First-principles data

Q: What does r2SCAN give for the (100) surface of BaCa (P4/nmm) (7.0 Å film)?
A: The E_surf is 0.41 J m⁻².

Task: estimate the PBEsol result for the ordered TaW0.5Mo0.5(110) surface (#99) (4.5 Å slab).
Answer: E_surf 3.08 J m⁻²

Task: estimate the HSE06 result for the IrTiO4(100) surface (#31) (9.2 Å slab) (remark: doubtful: it includes the strain energy of another functional's geometry).
Answer: E_surf 1.94 J m⁻²

Q: What does r2SCAN give for the Ni5Pt6P(001) surface (#71) (11.5 Å slab)?
A: The E_surf is 2.03 J m⁻².